First-principles data

We ran DFT (r2SCAN) on RbLiO2 (C2/m) and found that its E$_{ST}$(h⁺) is 1.09 eV and its hole polaron level above the VBM is 2.43 eV.

When SmYO$_2$Br$_2$ (Pmma, no. 51) is calculated with r²SCAN+rVV10, the E$_{ST}$(h⁺) is 0.22 eV and the hole polaron level above the VBM is 1.34 eV.

When Na2Mo2O7 (C2/m) is calculated with DFT (r2SCAN), the E$_{ST}$(h⁺) is 0.86 eV, the hole polaron level above the VBM is 2.41 eV and the energy level above the VBM of a hole self-trapped on O is 2.41 eV.

When Na$_7$ZnAlSi$_3$O$_{12}$ (P1, no. 1) is calculated with DFT (r2SCAN), the E$_{ST}$(h⁺) is 1.09 eV and the hole polaron level above the VBM is 2.28 eV.

When Tm$_2$BeO$_4$ (Pnma, no. 62) is calculated with DFT (r2SCAN), the E$_{ST}$(h⁺) is 0.66 eV and the hole polaron level above the VBM is 1.95 eV.

We ran DFT (r2SCAN) on K$_{15}$Ga$_{15}$O$_{28}$(NH$_2$)F$_3$ (P1, no. 1) and found that its E$_{ST}$(h⁺) is 1.18 eV and its hole polaron level above the VBM is 2.39 eV.

We ran r²SCAN+rVV10 on Te$_{16}$O$_{33}$ (P1, no. 1) and found that its E$_{ST}$(h⁺) is 1.29 eV and its hole polaron level above the VBM is 2.45 eV.

When Na$_7$Mg$_8$CdOF$_{23}$ (Pm, no. 6) is calculated with r²SCAN+rVV10, the E$_{ST}$(h⁺) is 1.61 eV and the hole polaron level above the VBM is 3.21 eV.